{"formula": "wurtzite zinc monosulfide", "sg": "P6_3mc, No. 186", "case": "(10-10)-oriented surface, 9.8 Å thick", "xc": "PET-OMAD-S (machine-learned potential)", "surface energy [J/m²]": 0.46}
{"formula": "MgSiO3 (magnesium metasilicate)", "sg": "C2/m, No. 12", "case": "(100)-oriented surface, 18.5 Å thick", "xc": "PBE+D3(BJ)", "remark": "doubtful: it includes the strain energy of another functional's geometry", "surface energy [J/m²]": 0.47}
{"formula": "Ge7C", "sg": "P-43m", "xc": "GGA-PBE", "density of states within about 0.4 eV of the Fermi level [states/eV per atom]": 0.129, "shear modulus (Hill average) [GPa]": 48.07, "Young's modulus (Hill average) [GPa]": 118.0, "highest zone-centre vibration of the computed cell [cm⁻¹]": 469.5, "energy of mixing from C and Ge in the Fd-3m structure [meV/atom]": 304.7, "Poisson's ratio (Hill average)": 0.227}
{"formula": "ordered In0.5Al0.5N", "sg": "I-42d, No. 122", "case": "(110)-oriented surface, 5.0 Å thick", "xc": "HSE", "ionization potential [eV]": 5.76}
{"formula": "vacancy-ordered double perovskite Cs2PbCl6", "sg": "Fm-3m", "case": "(110) surface, 15.3 Å film", "xc": "GGA-PBE", "surface energy [J/m²]": 0.07}
{"formula": "C1 Hf1 N1 Nb1", "sg": "R3m, No. 160", "case": "O_C, sublattice concentration 1/7", "xc": "r²SCAN", "density of states within about 0.4 eV of the Fermi level [states/eV per atom]": 0.333}
{"formula": "Ag3 Co3 Sn2", "sg": "Pmm2, No. 25", "xc": "GGA-PBE", "net moment [μB per atom]": 0.51}
{"formula": "SnGe", "sg": "R-3m", "xc": "GGA-PBEsol", "density of states within about 0.2 eV of the Fermi level [states/eV per atom]": 0.179, "mean Fermi velocity [10⁵ m/s]": 5.389}